When tetragonal Ta₄MnCo in I422, #97 is calculated with r2SCAN, the mean atoms-in-molecules (AIM) charge on Ta is 0.57 e, the mean atoms-in-molecules (AIM) charge on Mn is -0.85 e and the mean atoms-in-molecules (AIM) charge on Co is -1.45 e.

We ran r²SCAN+rVV10 on RbPbCuS2 in P2/c and found that its mean atoms-in-molecules (AIM) charge on Rb is 0.82 e, its mean atoms-in-molecules (AIM) charge on Pb is 0.90 e, its mean atoms-in-molecules (AIM) charge on Cu is 0.32 e and its mean atoms-in-molecules (AIM) charge on S is -1.02 e.

We ran r²SCAN+rVV10 on monoclinic CsRbAu₂ZrTe₄ in P2, #3 and found that its mean atoms-in-molecules (AIM) charge on Cs is 0.76 e, its mean atoms-in-molecules (AIM) charge on Rb is 0.81 e, its mean atoms-in-molecules (AIM) charge on Au is -0.40 e, its mean atoms-in-molecules (AIM) charge on Zr is 1.69 e and its mean atoms-in-molecules (AIM) charge on Te is -0.61 e.

When Ca3ZnO4 in Cmmm is calculated with r2SCAN, the mean atoms-in-molecules (AIM) charge on Ca is 1.52 e, the mean atoms-in-molecules (AIM) charge on Zn is 1.25 e and the mean atoms-in-molecules (AIM) charge on O is -1.45 e.

When orthorhombic Ba₂PtAuIn₄ in Amm2, #38 is calculated with r2SCAN, the mean atoms-in-molecules (AIM) charge on Ba is 1.25 e, the mean atoms-in-molecules (AIM) charge on Pt is -1.39 e, the mean atoms-in-molecules (AIM) charge on Au is -1.22 e and the mean atoms-in-molecules (AIM) charge on In is 0.03 e.

We ran r2SCAN on tetragonal Y₂Pd₄InGa₃ in P4̄m2, #115 and found that its mean atoms-in-molecules (AIM) charge on Y is 1.80 e, its mean atoms-in-molecules (AIM) charge on Pd is -1.01 e, its mean atoms-in-molecules (AIM) charge on In is 0.24 e and its mean atoms-in-molecules (AIM) charge on Ga is 0.06 e.

We ran r2SCAN on Ca2Pt2Ag in C2/c and found that its mean atoms-in-molecules (AIM) charge on Ca is 1.39 e, its mean atoms-in-molecules (AIM) charge on Pt is -1.20 e and its mean atoms-in-molecules (AIM) charge on Ag is -0.40 e.

When monoclinic C₁₃H₁₁CuNO₄ in Cc, #9 is calculated with r²SCAN+rVV10, the mean atoms-in-molecules (AIM) charge on N is -1.27 e, the mean atoms-in-molecules (AIM) charge on H is 0.17 e, the mean atoms-in-molecules (AIM) charge on Cu is 1.20 e, the mean atoms-in-molecules (AIM) charge on C is 0.24 e and the mean atoms-in-molecules (AIM) charge on O is -1.23 e.

We ran r²SCAN+U on olivine LiNiAsO₄ and found that its mean atoms-in-molecules (AIM) charge on Li is 0.91 e, its mean atoms-in-molecules (AIM) charge on Ni is 1.39 e, its mean atoms-in-molecules (AIM) charge on As is 2.77 e and its mean atoms-in-molecules (AIM) charge on O is -1.27 e.

We ran r2SCAN on tetragonal BaMg₂V₂O₈ in I4₁/acd, #142 and found that its mean atoms-in-molecules (AIM) charge on Ba is 1.64 e, its mean atoms-in-molecules (AIM) charge on Mg is 1.77 e, its mean atoms-in-molecules (AIM) charge on V is 2.26 e and its mean atoms-in-molecules (AIM) charge on O is -1.21 e.

When Ba2V2O7 in P-1 is calculated with r2SCAN, the mean atoms-in-molecules (AIM) charge on Ba is 1.66 e, the mean atoms-in-molecules (AIM) charge on V is 2.26 e and the mean atoms-in-molecules (AIM) charge on O is -1.12 e.

When Ru2TiSi in Fm-3m is calculated with r2SCAN, the mean atoms-in-molecules (AIM) charge on Ru is -0.88 e, the mean atoms-in-molecules (AIM) charge on Ti is 1.47 e and the mean atoms-in-molecules (AIM) charge on Si is 0.29 e.

When monoclinic Sc₃CuGa₃ in C2/m, #12 is calculated with r2SCAN, the mean atoms-in-molecules (AIM) charge on Sc is 1.52 e, the mean atoms-in-molecules (AIM) charge on Cu is -0.85 e and the mean atoms-in-molecules (AIM) charge on Ga is -1.24 e.

When cubic NaCeOsH₆ in F4̄3m, #216 is calculated with r2SCAN, the mean atoms-in-molecules (AIM) charge on Na is 0.84 e, the mean atoms-in-molecules (AIM) charge on Ce is 1.86 e, the mean atoms-in-molecules (AIM) charge on Os is 0.04 e and the mean atoms-in-molecules (AIM) charge on H is -0.46 e.

When tetragonal ZrRuPdGa in I4̄m2, #119 is calculated with r2SCAN, the mean atoms-in-molecules (AIM) charge on Zr is 1.65 e, the mean atoms-in-molecules (AIM) charge on Ru is -0.94 e, the mean atoms-in-molecules (AIM) charge on Pd is -0.87 e and the mean atoms-in-molecules (AIM) charge on Ga is 0.16 e.

When orthorhombic Ni₈GaAs₂ in Immm, #71 is calculated with r2SCAN, the mean atoms-in-molecules (AIM) charge on Ni is 0.00 e, the mean atoms-in-molecules (AIM) charge on Ga is 0.42 e and the mean atoms-in-molecules (AIM) charge on As is -0.21 e.

We ran r2SCAN on tetragonal Ag₅Sb₄ in I4/mmm, #139 and found that its mean atoms-in-molecules (AIM) charge on Ag is -0.03 e and its mean atoms-in-molecules (AIM) charge on Sb is 0.04 e.

When triclinic C₁₄H₆Dy₂K₂O₁₈ in P1̄, #2 is calculated with r²SCAN+rVV10, the mean atoms-in-molecules (AIM) charge on K is 0.90 e, the mean atoms-in-molecules (AIM) charge on Dy is 2.32 e, the mean atoms-in-molecules (AIM) charge on H is 0.46 e, the mean atoms-in-molecules (AIM) charge on C is 0.99 e and the mean atoms-in-molecules (AIM) charge on O is -1.28 e.

When monoclinic UBr₂F₂ in C2/m, #12 is calculated with r²SCAN+rVV10, the mean atoms-in-molecules (AIM) charge on U is 2.55 e, the mean atoms-in-molecules (AIM) charge on Br is -0.55 e and the mean atoms-in-molecules (AIM) charge on F is -0.73 e.

We ran r²SCAN+rVV10 on tetragonal Ba₂Ag₃BiSb₄ in P4̄m2, #115 and found that its mean atoms-in-molecules (AIM) charge on Ba is 1.34 e, its mean atoms-in-molecules (AIM) charge on Ag is -0.21 e, its mean atoms-in-molecules (AIM) charge on Bi is 0.08 e and its mean atoms-in-molecules (AIM) charge on Sb is -0.53 e.

We ran r2SCAN on tetragonal MnCoGe in P4/nmm, #129 and found that its mean atoms-in-molecules (AIM) charge on Mn is 0.77 e, its mean atoms-in-molecules (AIM) charge on Co is -0.29 e and its mean atoms-in-molecules (AIM) charge on Ge is -0.48 e.

We ran r2SCAN on tetragonal ordered Zr₀.₅Ti₂.₅Ru₂ in P4/mmm, #123 and found that its mean atoms-in-molecules (AIM) charge on Zr is -0.02 e, its mean atoms-in-molecules (AIM) charge on Ti is 1.23 e and its mean atoms-in-molecules (AIM) charge on Ru is -1.54 e.

When orthorhombic MoCoB in Pnma, #62 is calculated with r2SCAN, the mean atoms-in-molecules (AIM) charge on Mo is 0.91 e, the mean atoms-in-molecules (AIM) charge on Co is -0.16 e and the mean atoms-in-molecules (AIM) charge on B is -0.76 e.

When monoclinic NaGeO(AsO₄) in C2/c, #15 is calculated with r2SCAN, the mean atoms-in-molecules (AIM) charge on Na is 0.89 e, the mean atoms-in-molecules (AIM) charge on Ge is 2.61 e, the mean atoms-in-molecules (AIM) charge on As is 2.85 e and the mean atoms-in-molecules (AIM) charge on O is -1.27 e.

We ran r2SCAN on Pt14AuIn in Amm2 and found that its mean atoms-in-molecules (AIM) charge on Pt is -0.08 e, its mean atoms-in-molecules (AIM) charge on Au is -0.09 e and its mean atoms-in-molecules (AIM) charge on In is 1.15 e.

When tetragonal TiMnCo₂ in P4/mmm, #123 is calculated with r2SCAN, the mean atoms-in-molecules (AIM) charge on Ti is 1.35 e, the mean atoms-in-molecules (AIM) charge on Mn is 0.36 e and the mean atoms-in-molecules (AIM) charge on Co is -0.85 e.

When hexagonal BaVS3 in P63/mmc is calculated with r2SCAN, the mean atoms-in-molecules (AIM) charge on Ba is 1.56 e, the mean atoms-in-molecules (AIM) charge on V is 1.60 e and the mean atoms-in-molecules (AIM) charge on S is -1.05 e.

When monoclinic Cs₃CeSc₂S₆ in C2/m, #12 is calculated with r²SCAN+rVV10, the mean atoms-in-molecules (AIM) charge on Cs is 0.78 e, the mean atoms-in-molecules (AIM) charge on Ce is 1.88 e, the mean atoms-in-molecules (AIM) charge on Sc is 1.90 e and the mean atoms-in-molecules (AIM) charge on S is -1.34 e.

When tetragonal Ca₂TiIr₄Ge₃ in P4̄m2, #115 is calculated with r2SCAN, the mean atoms-in-molecules (AIM) charge on Ca is 1.43 e, the mean atoms-in-molecules (AIM) charge on Ti is 1.44 e, the mean atoms-in-molecules (AIM) charge on Ir is -1.23 e and the mean atoms-in-molecules (AIM) charge on Ge is 0.21 e.

When monoclinic La₄GeBi₂Se in P2/m, #10 is calculated with r²SCAN+rVV10, the mean atoms-in-molecules (AIM) charge on La is 1.56 e, the mean atoms-in-molecules (AIM) charge on Ge is -1.82 e, the mean atoms-in-molecules (AIM) charge on Bi is -1.51 e and the mean atoms-in-molecules (AIM) charge on Se is -1.40 e.

When monoclinic La₂NiPdO₆ in C2/m, #12 is calculated with r²SCAN+U, the mean atoms-in-molecules (AIM) charge on La is 2.16 e, the mean atoms-in-molecules (AIM) charge on Ni is 1.36 e, the mean atoms-in-molecules (AIM) charge on Pd is 1.43 e and the mean atoms-in-molecules (AIM) charge on O is -1.19 e.

We ran r2SCAN on tetragonal Ta₃Mo₂Au in P4/mmm, #123 and found that its mean atoms-in-molecules (AIM) charge on Ta is 0.81 e, its mean atoms-in-molecules (AIM) charge on Mo is -0.54 e and its mean atoms-in-molecules (AIM) charge on Au is -1.34 e.